DFT results

Calculations on orthorhombic In<sub>2</sub>Ba<sub>3</sub>Ge<sub>2</sub> [Immm, orthorhombic] with DFT (PBEsol) yield a DOS near E<sub>F</sub> (about ±0.2 eV) of 0.476 states/eV per atom. With r2SCAN+SOC, we obtain for the (11-20) surface of YCuSi [P-6m2] (4.1 Å film) a DOS near E<sub>F</sub> (about ±0.2 eV) of 0.432 states/eV per atom. Calculations on rhombohedral GaZn<sub>8</sub>Au<sub>6</sub> (0001) [R-3, rhombohedral] (10.7-Å-thick slab) with DFT (r2SCAN) yield a DOS near E<sub>F</sub> (about ±0.2 eV) of 0.350 states/eV per atom. Calculations on tetragonal Zn<sub>2</sub>AuNi<sub>3</sub> (110) [P4/mmm, tetragonal] (7.9-Å-thick slab) with optPBE-vdW yield a DOS near E<sub>F</sub> (about ±0.2 eV) of 0.518 states/eV per atom. Calculations on tetragonal NiCaSi<sub>3</sub> (100) [I4mm, tetragonal] (6.1-Å-thick slab) with DFT (r2SCAN) yield a DOS near E<sub>F</sub> (about ±0.2 eV) of 0.466 states/eV per atom. With DFT (LDA), we obtain for tetragonal MoGeSi [P4/mmm, tetragonal] a DOS near E<sub>F</sub> (about ±0.2 eV) of 0.153 states/eV per atom. Calculations on a thin film exposing the (11-20) face of SnAuAs (~8 Å thick, indexed on the ordered crystal's axes, outermost Au replaced by Li) with DFT (r2SCAN) yield a DOS near E<sub>F</sub> (about ±0.2 eV) of 0.372 states/eV per atom. Calculations on monoclinic Cu<sub>3</sub>Co (010) [C2/m, monoclinic] (4.9-Å-thick slab) with hybrid DFT (HSE06) yield a DOS near E<sub>F</sub> (about ±0.2 eV) of 0.338 states/eV per atom and a largest on-site spin moment of 2.021 μ_B. With AM05, we obtain for cubic TaO (110) [Pm-3m, cubic] (9.9-Å-thick slab) a DOS near E<sub>F</sub> (about ±0.2 eV) of 0.556 states/eV per atom. Calculations on the (10-10) surface of Mg2FeGa3 [P63/mmc] (9.0 Å film) with hybrid DFT (HSE06) yield a DOS near E<sub>F</sub> (about ±0.2 eV) of 0.209 states/eV per atom, a spin polarization around the Fermi energy of 27.07 % and a largest on-site spin moment of 2.863 μ_B. With vdW-DF3-opt2, we obtain for the (100) surface of YPdBi2 [P4/nmm] (4.6 Å film) (remark: doubtful) a DOS near E<sub>F</sub> (about ±0.2 eV) of 0.611 states/eV per atom. Calculations on monoclinic CrV<sub>4</sub>Ti (010) [C2/m, monoclinic] (10.4-Å-thick slab) with DFT (PBEsol) yield a DOS near E<sub>F</sub> (about ±0.2 eV) of 1.467 states/eV per atom. With DFT (PBEsol), we obtain for orthorhombic Al<sub>6</sub>Cu<sub>2</sub>RuW [Amm2, orthorhombic] a DOS near E<sub>F</sub> (about ±0.2 eV) of 0.448 states/eV per atom, a Voigt–Reuss–Hill shear modulus of 54.41 GPa, an E<sub>VRH</sub> of 145.2 GPa, a VRH Poisson's ratio of 0.335, a polycrystalline longitudinal sound velocity of 5.663 km s⁻¹ and a transverse acoustic velocity v<sub>T</sub> in polycrystalline form of 2.823 km s⁻¹. With HSE12s, we obtain for tetragonal W<sub>5</sub>NbTa<sub>2</sub> [I4/mmm, tetragonal] a DOS near E<sub>F</sub> (about ±0.2 eV) of 0.420 states/eV per atom. With hybrid DFT (HSE06), we obtain for tetragonal Ga<sub>5</sub>Sc<sub>4</sub>Ca [P4/mmm, tetragonal] a DOS near E<sub>F</sub> (about ±0.2 eV) of 0.369 states/eV per atom. With DFT (r2SCAN), we obtain for the (100) surface of EuCrO3 [Pnma] (8.1 Å film) (remark: not the ground state) a DOS near E<sub>F</sub> (about ±0.2 eV) of 0.587 states/eV per atom, a spin polarization around the Fermi energy of 100 % and a largest on-site spin moment of 6.317 μ_B.